Formula & Space group & Case & Method & Remark & Theoretical E_gap [eV] & lab value \\
\hline
Al2Ga2Se3STe2 & No. 8 & (1,1) superlattice & HSE06 & - & 2.55 & - \\
VSiO2 & R-3m & - & PBEsol+DMFT & - & 0.00 & - \\
TiGeO4 & P21 & 2 + 2 superlattice & DD-r2SCANH & - & 7.64 & - \\
SnSi3 & No. 122 & - & revPBE0 & - & 1.73 & - \\
Y2SiGe & No. 38 & (1,1) superlattice & PBEsol & - & 0.00 & - \\
Li2AgAuP4 & No. 1 & (1,1) superlattice & LDA & doubtful: the gap is so narrow that the bands may be crossed or inverted & 0.07 & - \\
Pt3PdCoNiSi3Ge3 & P1 & 2 + 2 superlattice & r²SCAN & - & 0.00 & - \\
chalcopyrite ZnSiP2 & No. 122 & - & HSE06 & - & 2.03 & band gap = 2.07 eV (chalcopyrite, pseudodirect) \\